First-principles data

B-doped wurtzite GaN with B on 4.17% of cation sites, (0001) film at +1% biaxial strain, one quasi-random Ga46B2N48 cell, single domain | r2SCAN (remark: not checked against measurements) | elastic stiffness constant C11: 351 GPa | elastic stiffness constant C12: 118 GPa | elastic stiffness constant C13: 92 GPa | elastic stiffness constant C33: 389 GPa | elastic stiffness constant C44: 102 GPa
an O vacancy with added H near the interface of amorphous Al2O3 on amorphous InGaZnO4, 2.5 Å into the amorphous InGaZnO4 from interface 2 | HSE06 (remark: one site in one model; one charge is only metastable; the glass itself may hold the carrier; the passivant doesn't stay bonded at the defect; includes a wider rearrangement of the stack; its depth differs with its charge; this method missed its lab check) | (+3/+1) charge transition level above the a-InGaZnO4 VBM: 2.72 eV
the gas-phase reaction MnCp(CO)2(PH3) → MnCp(CO)2 + PH3 | PBE0-D3(BJ) | d(Mn-P) to the leaving ligand in the reactant: 2.171 Å | summed Wiberg-Mayer bond order to the departing ligand: 0.64 | relaxed force constant of the dissociating bond: 190 N/m | net Bader charge on the leaving group in the reactant: 0.11 e | electronic dissociation energy to frozen fragments: 198 kJ/mol
α-cristobalite SiO2(101) surface with 4.9 single silanol groups per nm², surface O atom (bonded to Si, and to Mo of the adsorbate; 0.4 Å below the adsorbate-free surface's top heavy atom) beside the adsorbed product of the step O-MoCl4* + AlHMe2 → O-MoHCl3* + AlMe2Cl (earlier: MoCl5 binds at O-H and loses Cl as HCl), coverage 0.61 per nm² | r2SCAN ΔSCF on r2SCAN+rVV10 geometries (remark: its lab check passed, but had no case like this; the product may have lower forms) | binding energy Eb of the oxygen 1s level with respect to the vacuum level of the surface without adsorbates (calibrated to one measured line): 538.58 eV | ΔBE(O 1s) vs. the substrate peak: 0.61 eV | O 1s initial-state shift vs. the substrate line: 1.77 eV | final-state relaxation term in BE(O 1s) − BE(substrate O 1s): -1.16 eV
gas-phase reaction (CH3)3CNH2 → CH3C(CH2)CH3 + NH3 | optB88-vdW//PBE0-D3(BJ) (remark: not checked against measurements) | reaction enthalpy at 298 K: 53.7 kJ/mol
adlayer of TaCp on Si-terminated TaSi2(10-12), 1.53 nm² cell | r2SCAN+rVV10//rev-vdW-DF2 (remark: not checked against measurements; the surface itself rearranges; may be too high, as it was run without spin) | mean reaction energy per adsorbate for forming the adlayer from Ta(s), CH4(g) and H2(g), at 2.0 nm⁻²: 4.18 eV | mean reaction energy per adsorbate for forming the adlayer from Ta(s), CH4(g) and H2(g), at 2.6 nm⁻²: 4.38 eV | mean reaction energy per adsorbate for forming the adlayer from Ta(s), CH4(g) and H2(g), at 3.3 nm⁻²: 4.61 eV | mean reaction energy per adsorbate for forming the adlayer from Ta(s), CH4(g) and H2(g), at 3.9 nm⁻²: 4.86 eV
a-In–Ga–Zn–O with cation ratio In:Ga:Zn = 5:1:6, 6 Ga atoms, defect-free, quenched sample 4 | r2SCAN with semicore states (remark: such values missed their lab check; a learned potential made the glass) | mean abs(C_Q) of Ga-71 over all sites: 17.3 MHz | average absolute ⁷¹Ga NQCC (C_Q) across the 5 sites bonded to 4 O atoms: 18.6 MHz
GaAs [F-43m], under a constant hydrostatic pressure of 8 GPa, in tension along [111], other stresses relaxed, stress and strain counted from the hydrostatic state | r2SCAN | minimum eigenvalue of the acoustic tensor at 17.5% tensile strain: 14.6 GPa
pristine RuAl(110), Si atom (in H4NSi3; bonded to H and N, and to 2 Ru and 2 Al of the surface) of reacted trisilylamine (split into H4NSi3 (on Al and Ru) and 5 × H (on Ru)), coverage 1.00 per nm² | RPBE ΔSCF on r2SCAN+rVV10 geometries (remark: its lab check passed, but had no case like this; other products may be lower) | EB(Si 2p3/2) (EF = 0, calibrated to one experimental line): 99.50 eV
self-standing CeO2(110) film of 8 cationic layers derived from the bulk Fm-3m fluorite structure, with 2 HF taken up on each face per 42 Å² cell | r2SCAN+rVV10 (remark: not checked against measurements; sensitive to the arrangement of H) | abs. face-to-face vacuum-level offset: 1.90 eV | ionisation energy change ΔIE from the bare film (bulk band-edge reference, two-face average): 2.23 eV
pair of neutral K and Fe atoms in vacuum, lowest electronic state found, head-on collision, by centre-of-mass energy | scalar-relativistic PBE0 (remark: not checked against measurements) | internuclear separation at closest approach for E = 1 eV: 2.043 Å | internuclear separation at closest approach for E = 3 eV: 1.765 Å | internuclear separation at closest approach for E = 10 eV: 1.448 Å | internuclear separation at closest approach for E = 30 eV: 1.185 Å | internuclear separation at closest approach for E = 100 eV: 0.906 Å | internuclear separation at closest approach for E = 300 eV: 0.693 Å
HfCl4 adsorbed on bare Al(111), coverage 0.91 per nm², intact | vdW-DF2 (remark: the same calculation in r2SCAN+rVV10 missed its lab check) | adsorption energy E_ads (negative = exothermic): -0.42 eV
HF2⁻ attack on a SiH(SiH3)2-GeH3 cluster representing SiGe with Si–Ge bond rupture in aqueous medium, 3 further explicit waters, etchant at 1 mol/L, associative path | LC-ωPBE-D3(BJ)/SMD//B3LYP-D4 (remark: this method missed its lab check) | Gibbs energy change ΔG for forming the prereaction complex from the separated reactants at 25 °C: 31.0 kJ/mol | Gibbs free energy of the first transition state (Si-F bond formation) relative to the separated reactants at 25 °C: 73.5 kJ/mol | ΔGIM relative to the sum of the isolated reactants (adduct intermediate, T = 25 °C): 70.7 kJ/mol | free energy of the second transition state (Si–Ge bond breaking and 2 hydrogen transfers) with respect to the isolated reactants at 25 °C: 128.2 kJ/mol | ΔG(separated reactants → product complex) at 25 °C: -19.3 kJ/mol
Si4O5N2/Si(001) interface with a nearby nitrogen vacancy, 3.7 Å into the amorphous Si4O5N2 from interface 2, at a site bonded to 3 Si, Fermi level at the VBM of Si, against N2 molecules | r2SCAN (remark: one site in one model; the defect moves or rebonds away from this site; not checked against measurements) | E_form(q = +1): 3.56 eV
Rh [Fm-3m], freestanding 1.1-nm-thick (111)-oriented thin film, 5 atomic layers, with 8 N atoms/nm² adsorbed in an ordered layer on the top face | PBEsol on rescaled r2SCAN geometries (remark: functionals differ widely on its moments) | maximum atomic magnetic moment: 0.00 μB
pair of neutral C and Ti atoms in vacuum, lowest electronic state found, relative to the separate atoms | scalar-relativistic r2SCAN (remark: not checked against measurements; r2SCAN's free Ti atom has a configuration that isn't the lowest in CCSD(T)) | pair potential V(r) at r = 0.6 Å: 192.8 eV | pair potential V(r) at r = 0.7 Å: 106.1 eV | pair potential V(r) at r = 0.8 Å: 58.39 eV | pair potential V(r) at r = 0.9 Å: 31.62 eV | pair potential V(r) at r = 1 Å: 16.42 eV | pair potential V(r) at r = 1.1 Å: 7.409 eV
monoclinic HfO2 [P21/c], Nb on Hf's site next to a vacancy of O, on the O site with 4 Hf neighbours at a mean 2.20 Å, net spin 2 μB at charge -1 and 1 μB at charge -2 | HISS (remark: the host also self-traps holes; such values missed their lab check) | free-to-bound emission linewidth at 0 K (hole capture in charge state -2): 0.49 eV
gas-phase ion-pair formation e⁻ + Ti(MeCp)Br3 → Ti(MeCp)Br2⁺ + Br⁻ + e⁻ | r2SCAN-D4//ωB97X-D3(BJ) (remark: not checked against measurements) | thermodynamic energy threshold E_thr at 0 K: 7.21 eV
TiO2 (rutile), (101) film clamped to the lattice of MoO2, space group P1, the ideal rutile cell's axes | LDA (remark: not checked against measurements) | length of lattice vector a: 4.595 Å | lattice constant b: 4.814 Å | c-axis length: 2.891 Å | V_cell/Z: 31.93 Å³ | maximum deviation of the cell angles from 90°: 2.8 °
V_O in amorphous In-Ga-Zn-O (In:Ga:Zn = 1:4:1 at. ratio), 174-atom sample no. 7 | HSE06 (relaxed in HSE06) + transition-state theory with r2SCAN prefactors (remark: a learned potential made the glass; not checked against measurements) | effective activation energy of defect diffusion, charge state +2, 100 to 400 °C: 1.59 eV | lg(D0 / cm² s⁻¹), charge state +2, Arrhenius fit over 100–400 °C: -2.7
Ir [Fm-3m], freestanding 1.78-nm-thick (111)-oriented thin film, 8 atomic layers, with 7.8 F atoms/nm² adsorbed in an ordered layer on the top face | RPBE on rescaled r2SCAN geometries | density of states at the Fermi energy per conductor atom: 0.949 states/(eV atom)
reduced-density amorphous InGaZnO4 (ρ = 5.53 g cm⁻³), Zn atom (bonded to 4 O; 3.95 Å from the defect) at an O vacancy holding one H (charge +1; as H on metal; the missing O was bonded to 3 In and 1 Ga; nearest metals Ga at 1.9 Å, In at 2.3 Å, In at 2.4 Å, In at 2.5 Å and In at 3.0 Å) | r2SCAN (remark: such values missed their lab check; a learned potential made the glass) | ⁶⁷Zn quadrupole coupling constant (C_Q): -23.9 MHz | electric field gradient asymmetry parameter: 0.73
the gas-phase reaction Ge(nPr)4 → Ge(nPr)3 + nPr | a collision-limit estimate on ωB97M(2)//PBE0-D3(BJ) (remark: not checked against measurements) | log10 of an upper bound on the high-pressure rate constant in s⁻¹ at 200 °C: -15.2 | log10 of an upper bound on the high-pressure rate constant in s⁻¹ at 300 °C: -8.7 | log10 of an upper bound on the high-pressure rate constant in s⁻¹ at 400 °C: -4.2
CuCl(110), reaction Cu(CH3COO)* → Cu vacancy + Cu(CH3COO)(g) at a top Cu atom (originally bonded to 3 Cl), 1.60 nm² cell | HSE06-D3(BJ)//r2SCAN+rVV10 (remark: not checked against measurements; the whole slab distorted, so it may not be the real surface) | desorption energy (E_des) of the etch product: 3.30 eV
a-Si3N4 with 4.3 NH2/nm² and 4.3 NH/nm², Mo(CO)6 adsorbed on a full inhibitor layer of methanesulfonic acid (bound by MeSO3H + NH2* → CH3SO3* + NH3; 3.4 per nm²), 1.16 nm² cell, gas at 10 Pa | transition-state theory on ωB97M-V//r2SCAN+rVV10 (remark: not checked against measurements; one patch of a glass that a learned potential made; the slab has a lower form; with estimated vibrations) | log10 of the equilibrium fractional coverage by the intact molecule at 250 °C, ignoring reactions: -6.3
Al3Sc [Pm-3m], Nb migration by the vacancy mechanism, on Al's site, paired with a vacancy of Al | RPBE on r2SCAN geometries (remark: not checked against measurements; sensitive to the numerical settings; activation energies built on it missed their lab check) | migration energy for three-dimensional diffusion: 1.30 eV | highest saddle-point energy for solute jumps, relative to the most stable solute–vacancy pair: 1.30 eV
gas-phase dissociation Ru(NMe2)2⁺ → Ru(NMe2)⁺ + NMe2 | ωB97M-V//ωB97X-D3(BJ) (remark: not checked against measurements; a ground state's spin is unsure) | reaction energy for dissociation at 0 K: 3.13 eV
planar-constrained hexagonal h-AlN with 4.17% of the cations replaced by Be and 4.17% by Hf, stress-free, one quasi-random Al44Be2Hf2N48 cell | PBEsol (remark: not checked against measurements) | unit-cell dimension a: 3.306 Å | unit-cell parameter c: 4.181 Å
a free-standing (001) film of 6 cation layers cut from tetragonal (P42/nmc) Hf0.5Zr0.5O2, indexed on a 3.6 × 3.6 × 5.2 Å cell, Hf and Zr in alternate planes, with 3 H2O taken up on each face per 26 Å² cell | r2SCAN+rVV10 (remark: not checked against measurements; the film left that phase as it relaxed, and what it became depends on the search) | average Bader charge q of non-cation-bound H2O at the surface: -0.02 e
4H-SiC, Ga substituting for Si adjacent to the H interstitial, 4H polytype, charge 0, C1 symmetry, local vibrational mode: the highest of 3, mainly a stretch of C-H | r2SCAN (remark: rough, as the stretch pulls hard on its neighbours) | deuterium isotopic shift Δν in the harmonic approximation (D substituted for the defect H): -795.0 cm⁻¹ | ratio of harmonic wavenumbers before and after replacing the H atom in the defect with deuterium: 1.367 | change in harmonic vibrational frequency when carbon-13 replaces one carbon-12 atom 1.10 Å from the defect's hydrogen: -7.4 cm⁻¹
the reaction AlH(CH3)2Cl* → Al(CH3)2Cl* + H* on Al/Rh-terminated RhAl(110) | optB88-vdW//rev-vdW-DF2 (remark: the same calculation in rev-vdW-DF2 missed its lab check; a bond is so stretched that an adsorbate may be little more than its pieces) | Ea from the adsorbed reactant: 0.01 eV
amorphous In-Ga-Zn oxide (In:Ga:Zn = 1:1:2), 23 O atoms (those within 4 Å of the defect) at an O vacancy holding one H (charge -1; as H on metal; the missing O was bonded to 2 In and 2 Zn; nearest metals In at 1.7 Å, Zn at 1.9 Å, Zn at 2.0 Å, Zn at 2.6 Å and Zn at 3.3 Å) | r2SCAN (remark: not checked against measurements; a learned potential made the glass; it may ionize in a larger cell; metals trap two of the electrons, and in HSE06 such forms are almost never as stable as charge +1; includes a lasting rearrangement of the glass; without the cell's charged background, about 0.2 eV higher per unit of positive charge) | mean O 1s ΔBE (initial state, same atoms, defective minus defect-free): -0.02 eV